Calculated properties

According to PBEsol, Cu2O3Sr in Pmmn, No. 59 (+1.6% biaxial strain in the (010) plane) has a cell volume per atom of 13.4 Å³ per atom.
According to PBEsol, As4CdGe2Sn in P1, No. 1 has a cell volume per atom of 24.9 Å³ per atom.